compound, system, theory, remark, result
otherwise H-passivated Si(001)-2×1 surface with rebonded SB steps, "reaction GeCl2(g) → GeCl2* (addition to dangling bonds; the Ge atom bridges the two sites) at two neighbouring rebonded atoms at a step's foot (bare Si and bare Si), in-plane supercell area 4.73 nm²", rev-vdW-DF2//r2SCAN+rVV10, not checked against measurements; other bonds change too, "reaction energy with the separated reactants as the zero of energy, to the product -2.08 eV"
pair of neutral Nb and Ta atoms in vacuum, "lowest state identified, spin-unrestricted SCF", scalar-relativistic LDA, unlike r2SCAN's, difference between the numbers of majority- and minority-spin electrons at 1.6 Å 0.00; difference between the numbers of majority- and minority-spin electrons at 2 Å 2
gas-phase ion-pair formation e⁻ + ZnCl(acac) → Zn(acac)⁺ + Cl⁻ + e⁻, acac: acetylacetonato, PBE0-D3(BJ)//ωB97X-D3(BJ), not checked against measurements, thermodynamic threshold (T = 0 K) 7.85 eV
bare Ru(0001), "reaction Ru(dmbd)(CO)3 → C9H9O3Ru* + H* (by C-H scission; Ru(dmbd)(CO)3 = tricarbonyl(2,3-dimethylbutadiene)ruthenium) at a full inhibitor layer of acetic acid (bound by AcOH → C2H3O2* + ½ H2; 7.6 per nm²), 1.57 nm² cell, gas at 10 Pa", transition-state theory on rev-vdW-DF2//r2SCAN+rVV10, "not checked against measurements; from a constrained structure, not a true saddle; the final products' energy is unknown; the inhibitors move aside, over an unknown barrier; with estimated vibrations", "log₁₀ of the net reaction rate per surface site (s⁻¹) at 150 °C, side reactions ignored -62.9; log₁₀ of the net reaction rate per surface site (s⁻¹) at 250 °C, side reactions ignored -51.4; log₁₀ of the net reaction rate per surface site (s⁻¹) at 350 °C, side reactions ignored -43.6"